Calculated properties

formula	symmetry	system	theory	remark	result
clean W(110) surface	-	band of the Mo-O stretch of O bonded to Mo and W (mixed with the W-O stretch of O bonded to Mo and W; one mode per cell) at the reacting site after the step MoO2Cl2 → MoO2Cl* + Cl*, 1.1 nm² per periodic cell	r2SCAN+rVV10	not checked against measurements; the product may have lower forms	integrated IR absorption intensity per cell, polarised along the surface normal 3.9 km/mol
ordered Ga<sub>0.25</sub>Al<sub>0.75</sub>P	P-43m	Sr<sub>Ga</sub> defect, atomically ordered alloy, each species in equilibrium with its pure elemental phase	rev-vdW-DF2 with HSE06 band edges	not converged with the cell's size; not checked against measurements	formation energy (E<sub>F</sub> = E<sub>g</sub>/2) 1.31 eV; preferred defect charge q with the electron chemical potential at mid-gap -1 e
amorphous indium-gallium oxide (1:5 In:Ga)	-	Ga atom (bonded to 4 O; 3.00 Å from the defect) at an O vacancy with one H 3.2 Å away (charge -1; as H on metal; the missing O was bonded to 3 Ga; the metals nearest to the vacant site are Ga at 1.6 Å, In at 1.8 Å, Ga at 2.1 Å, Ga at 3.1 Å and Ga at 3.4 Å)	r²SCAN	not checked against measurements; a learned potential made the glass; metals trap two of the electrons, and in HSE06 such forms are almost never as stable as charge +1; without the cell's charged background, about 0.2 eV higher per unit of positive charge; with the core hole its sign may differ	Ga 1s binding energy shift in the initial-state approximation, relative to the Ga mean in the pristine film -0.34 eV; ΔE<sub>B</sub>(Ga 1s, initial state) with respect to the same site in the defect-free cell -0.47 eV
gas-phase reaction WCl<sub>3</sub>F<sub>2</sub> + HF → WCl<sub>2</sub>F<sub>3</sub> + HCl	-	-	PW6B95-D3(BJ)//ωB97X-D3(BJ)	the same calculation in ωB97M-V missed its lab check on activation energies; the saddle lies below the separated products; strong spin-orbit coupling is left out	enthalpic barrier at 298 K from infinitely separated reactants along the doublet reaction path -19.4 kJ/mol